| crystal | case | method | remark | molecular adsorption energy (negative if bound) [eV] |
|---|---|---|---|---|
| amorphous SiO$_{2}$ with 4.1 OH/nm² | tris(cyclopentadienyl)lanthanum adsorbed on a full inhibitor layer of (dimethylamino)trimethylsilane (bound by SiMe3(NMe2) + H* → SiC3H9* + C2H7N; 2.8 per nm²), less one molecule per cell,, supercell area of 1.45 nm² | r2SCAN+rVV10 | not checked against measurements; one patch of a glass that a learned potential made; the slab has a lower form | -1.02 |
| bare W(110) | H2O adsorbed on a full inhibitor layer of (diethylamino)trimethylsilane (bound by SiMe3(NEt2) → SiC7H18N* + ½ H2; 2.0 per nm²), 1.48 nm² cell | optB88-vdW//r2SCAN+rVV10 | r2SCAN+rVV10 missed its lab check on layers' densities and losses | -0.25 |
| amorphous Al$_{2}$O$_{3}$ with 7.2 OH/nm² | MoOF4 adsorbed on a full inhibitor layer of acetic acid (bound by AcOH + OH* → C2H3O2* + H2O; 5.4 per nm²), supercell area of 1.11 nm² | optB88-vdW//r2SCAN+rVV10 | not checked against measurements; one patch of a glass that a learned potential made; the reference layer relaxed to a lower form; the slab has a lower form | -1.14 |
| Mo(110) (clean surface) | tris(tert-butoxy)(hydroxy)silane adsorbed on a full inhibitor layer of aniline (bound by aniline → C6H6N* + ½ H2; 2.6 per nm²), supercell area of 1.54 nm² | optB88-vdW//r2SCAN+rVV10 | not checked against measurements | -1.17 |
| clean (100)-oriented TiN surface | RuO4 adsorbed on a full inhibitor layer of 1-octanethiol (bound by OctSH → C8H17S* + ½ H2; 5.6 per nm²), less one molecule per cell,, supercell area of 1.78 nm² | rev-vdW-DF2//r2SCAN+rVV10 | not checked against measurements; the reference layer relaxed to a lower form | -4.76 |
| amorphous HfO$_{2}$ with 6.7 OH/nm² | trichloro(cyclopentadienyl)hafnium adsorbed on a full inhibitor layer of acetic acid (bound by AcOH + OH* → C2H3O2* + H2O; 6.7 per nm²), less one molecule per cell,, supercell area of 1.19 nm² | rev-vdW-DF2//r2SCAN+rVV10 | not checked against measurements; includes a rearrangement of the surface; one patch of a glass that a learned potential made | -0.95 |
| Cl-passivated Si(100)-2×1 with each dimer atom bonded to one Cl | Si3H8 adsorbed, supercell area of 1.18 nm² | ωB97M-V//r2SCAN+rVV10 | not checked against measurements | -0.37 |
| Cu(111) (clean surface) | TiI4 adsorbed on a full inhibitor layer of butanethiol (bound by BuSH → C4H9S* + ½ H2; 6.1 per nm²), supercell area of 1.48 nm² | r2SCAN+rVV10 | not checked against measurements | -0.62 |
| La$_{2}$O$_{3}$(0001) (hexagonal, hydroxylated, 10.0 OH/nm²) | tetrakis(dimethylamido)hafnium adsorbed, supercell area of 1.20 nm² | rev-vdW-DF2//r2SCAN+rVV10 | not checked against measurements; includes a rearrangement of the surface; the slab has a lower form; the surface has many forms, and lower ones may exist | -1.44 |
| Ru(0001) (clean surface) | bis(ethylcyclopentadienyl)ruthenium adsorbed on a full inhibitor layer of chlorotrimethylsilane (bound by SiMe3Cl → SiC3H8Cl* + ½ H2; 2.5 per nm²), supercell area of 1.57 nm² | optB88-vdW//r2SCAN+rVV10 | not checked against measurements | -0.80 |
| bare C54-phase TiSi$_{2}$(001) | H2O adsorbed on a full inhibitor layer of butanethiol (bound by BuSH → C4H9S* + H*; 5.1 per nm²), supercell area of 1.57 nm² | rev-vdW-DF2//r2SCAN+rVV10 | r2SCAN+rVV10 missed its lab check on layers' densities and losses; the slab has a lower form | -0.17 |
| a-MoO$_{3}$ surface (4.1 OH nm⁻²) representing the native oxide of molybdenum | H2O adsorbed on a full inhibitor layer of 3-hexyne (bound by hexyne + H* → C6H11*; 2.7 per nm²), supercell area of 1.46 nm² | rev-vdW-DF2//r2SCAN+rVV10 | r2SCAN+rVV10 missed its lab check on layers' densities and losses; one patch of a glass that a learned potential made | -0.81 |
| hydroxylated monoclinic ZrO2(-111), with 4.5 bridging OH per nm² | tetrakis(dimethylamido)hafnium adsorbed on a full inhibitor layer of acetic acid (bound by AcOH + OH* → C2H3O2* + H2O; 4.5 per nm²), 1.33 nm² cell | optB88-vdW//r2SCAN+rVV10 | not checked against measurements | -1.08 |
| Co(0001) (clean surface) | bis(tert-butylimido)bis(dimethylamido)molybdenum adsorbed, supercell area of 1.47 nm² | RPBE//r2SCAN+rVV10 | not checked against measurements | 1.22 |
| model Ru native oxide: disordered RuO$_{2}$ overlayer on Ru(0001), 3.8 OH per nm² | bis(tert-butylimido)bis(dimethylamido)molybdenum adsorbed, supercell area of 1.57 nm² | r2SCAN+rVV10 | not checked against measurements; includes a change of the surface's moments; one patch of a glass that a learned potential made | -3.50 |
| CoSi$_{2}$(111) (bare, Si-Co-Si termination) | MoCl5 adsorbed on a full inhibitor layer of (dimethylamino)trimethylsilane (bound by SiMe3(NMe2) → SiC5H14N* + H*; 2.7 per nm²), supercell area of 1.10 nm² | rev-vdW-DF2//r2SCAN+rVV10 | not checked against measurements; the adsorbed precursor is ionized, so this holds only at about one per cell | -1.03 |